DFT results

Calculations on Ti₃Co₂Cu (P4/mmm, #123) (+3% (001) biaxial strain, out-of-plane dimension fixed) with rMS-RPBEl yield a magnetic moment of 0.2 Bohr magnetons per atom.